We ran DFT-r2SCAN on a neutral Zr vacancy in Ba2ZrTiO6 (Fm-3m) (40-atom cell) and found that its average nearest-neighbor outward relaxation at the defect site is 0.111 Å and its maximum host-atom displacement Δr$_{max}$ is 0.117 Å.